Calculated properties

Formula & Space group & Method & ΔE_f [eV atom⁻¹] \\
\hline
AcO & P-3m1 & r2SCAN+rVV10 & -2.98 \\
trigonal Hf2N (dihafnium nitride) & No. 164 & r²SCAN & -1.36 \\